crystal & symmetry & case & functional & remark & result \\
\hline
Cu native-oxide surrogate, Cu$_2$O(100) with 5.6 bridging OH per square nanometer & - & reaction C4H9S* → C4H8 + SH* at a full inhibitor layer of butanethiol (bound by BuSH + OH* → C4H9S* + H2O; 5.6 per nm²), surface cell area 1.43 nm² & HSE06-D3(BJ)//r2SCAN+rVV10 & r2SCAN+rVV10 missed its lab check on layers' densities and losses & activation barrier 2.95 eV; reaction energy (to the adsorbed products) 1.06 eV; reaction energy (to the separated products) 1.52 eV; desorption energy of the gaseous product 0.47 eV \\
the gas-phase dissociative electron attachment e⁻ + GeCl2(NH3) → GeCl(NH3) + Cl⁻ & - & - & r2SCAN-D4//ωB97X-D3(BJ) & not checked against measurements & thermochemical threshold energy at 0 K 0.60 eV \\
monoclinic hafnia & P2$_1$/c & Au substitutional on Hf, net magnetization 0 μB (q = +1), 1 μB (q = 0), metastable geometry for q = 0 & DD-r2SCAN & one charge is never the lowest (negative U); such values missed their lab check & emission width at 0 K (electron capture at charge +1) 0.63 eV \\
wurtzite GaN with Zn on 12.5% of the cation sites and Zr on 12.5% of the cation sites & - & stress-free, one quasi-random Ga36Zn6Zr6N48 cell & DFT (LDA) & not checked against measurements & static permittivity perpendicular to c (at fixed strain) 11.13; static permittivity along c (at fixed strain) 15.18 \\
a-InGaZnO$_4$ (low density, 4.75 g/cc) & - & O atom (bonded to 2 In and 1 Ga; 3.85 Å from the defect) at an O vacancy holding one H (charge +1; as H on metal; the missing O was bonded to 2 Ga and 1 Zn; nearest metals Zn at 2.0 Å, Ga at 2.5 Å, Ga at 3.3 Å, In at 3.6 Å and In at 3.7 Å) & DFT (r2SCAN) & not checked against measurements; a learned potential made the glass; includes a lasting rearrangement of the glass; without the cell's charged background, about 0.2 eV higher per unit of positive charge; with the core hole its sign may differ & initial-state O 1s binding-energy shift (relative to its element's mean in the defect-free film) -0.39 eV; initial-state O 1s binding-energy shift (relative to the same atom without the defect) 0.06 eV \\
amorphous Al$_2$O$_3$ with 7.2 OH per 100 Å² of surface & - & full inhibitor layer of phenol (bound by phenol + OH* → C6H5O* + H2O), 1.11 nm² slab cell, inhibitor loading 3.6 molecules/nm² & r2SCAN+rVV10 & one patch of a glass that a learned potential made; the slab has a lower form & mean length of the O-Al bonds to the surface 1.83 Å; mean Bader charge of a molecule's largest adsorbed fragment -0.85 e; change in the cell's dipole moment from the uninhibited surface (positive if its positive end points outward) -0.23 e Å \\
amorphous indium-zinc oxide (1:5 In:Zn) & - & Zn atom (bonded to 4 O; 3.19 Å from the defect) at an O vacancy holding one H (charge +1; as H on metal; the missing O was bonded to 1 In and 3 Zn; nearest metals Zn at 1.9 Å, Zn at 2.0 Å, In at 2.4 Å, Zn at 2.8 Å and Zn at 3.1 Å) & LAK on r2SCAN geometries & such values missed their lab check; a learned potential made the glass & quadrupole coupling C_Q of ⁶⁷Zn 16.4 MHz \\
CH$_3$CH$_2$CH$_3$ on Ru(10-11) & - & - & rev-vdW-DF2 & - & C-C bond length within the adsorbate 1.52 Å \\
clean TiN(100) & - & reaction BuCHCH2 → C6H11* + H* (by C-H scission, with the H going to the surface's N; BuCHCH2 = 1-hexene), surface cell area 1.16 nm² & r2SCAN+rVV10 & this method missed its lab check on barriers; crowded by its periodic images & activation barrier (from the adsorbed state) 1.14 eV \\
a Si dangling bond (backed by three O) near the interface of SiO2 on Si0.75Ge0.25(001) strained to Si & - & 3.6 Å into the amorphous SiO2 from interface 2, total charge 0, reaction: Si• + HF → Si-F + H & DFT (r2SCAN) & one path at one site in one model; the released atom ends up bonded, not free; not checked against measurements & forward barrier 1.00 eV \\
bixbyite In$_2$O$_3$(111) after fluorination to 3.4 bridging F atoms per nm² & - & etch step *InF2 + *O + HF(g) + HF(g) → *InF2-F + *O-H + HF(g) (HF splitting its H-F bond over InF2 and O, with a second HF as the proton's relay), cell area 1.78 nm² & HSE06-D3(BJ)//r2SCAN+rVV10 & not checked against measurements & co-adsorption energy of both molecules before reaction (negative if bound) -1.61 eV; reaction energy (from the separated reactants to the separated products) -1.02 eV; reaction energy (from the separated reactants to the adsorbed products, before desorption) -1.68 eV; desorption energy of the gaseous product 0.65 eV \\
amorphous SiO$_2$ with 4.1 OH per 100 Å² of surface & - & reaction O-H* + ZrCp(NMe2)3 → O-Zr(C5H5)(NMe2)2* + HNMe2 (with further changes of bonds; ZrCp(NMe2)3 = (cyclopentadienyl)tris(dimethylamido)zirconium), 1.45 nm² surface unit cell, gas-phase pressure of 10 Pa & transition-state theory on HSE06-D3(BJ)//r2SCAN+rVV10 & r2SCAN+rVV10 missed its lab check on sticking probabilities; an upper limit; no saddle was found; one patch of a glass that a learned potential made; the slab has a lower form & log10 of the reaction probability per collision (250 °C) 0.0 \\